Crystal	Space group	System	Method	Result
MnFeNi	P3m1	-	PBEsol	density of states within about 0.2 eV of the Fermi level 1.289 states/eV per atom; mean Fermi velocity 2.779 10⁵ m/s
AgCuAl2	-	(110)-oriented slab, with a thickness of about 8 Å	r2SCAN	density of states within about 0.2 eV of the Fermi level 0.355 states/eV per atom
GdYN2(110)	P4/mmm	d_slab = 7.3 Å	PBEsol	density of states within about 0.2 eV of the Fermi level 0.016 states/eV per atom; largest spin moment on one atom 6.786 μB
WMo(010)	Cmmm	d_slab = 18.0 Å	r2SCAN	density of states within about 0.2 eV of the Fermi level 0.590 states/eV per atom
dicalcium nitride(11-20)	R-3m	d_slab = 8.9 Å	r2SCAN+D3(BJ)	density of states within about 0.2 eV of the Fermi level 0.310 states/eV per atom
ZrTi4N5(110)	I4/mmm	d_slab = 8.5 Å	LDA	density of states within about 0.2 eV of the Fermi level 0.472 states/eV per atom
Pb3Si2C	I-4m2	-	r2SCAN+rVV10	density of states within about 0.2 eV of the Fermi level 0.189 states/eV per atom
FeB4	-	(010) film, about 8 Å thick, with P for the outermost B	PBEsol	density of states within about 0.2 eV of the Fermi level 0.386 states/eV per atom; spin polarisation near the Fermi level -19.61 %; largest spin moment on one atom 0.862 μB